Simulation summary

At the LDA+U level, HfVO4 [Cmmm] (1 + 1 superlattice) shows a largest spin moment on one atom of 1.030 μB.

According to GGA-PBEsol, a 2D slab of VS₂ has a largest spin moment on one atom of 0.557 μB.